crystal  system  theory  remark  core-level Si 2p binding-energy shift (relative to the mean line inside the 4H-SiC without the defect) [eV]
nitrided SiO2 layer on the basal faces of 4H-SiC  Si atom (bonded to 4 C at 1.86 to 1.95 Å; 2.5 Å from the defect's centre; 0.7 Å into the 4H-SiC from the interface at the Si face (0001) of 4H-SiC) at interstitial H (charge 0; spin moment 1 μB; 1.1 Å into the amorphous SiO2 from the interface at the Si face (0001) of 4H-SiC) in a stack  PBEsol ΔSCF on HSE06 geometries  atoms' shifts narrowly missed their lab check; one small model of the interface; the mean of any spin-split line; the frozen core made Si's shifts 12% too large in test molecules  -0.04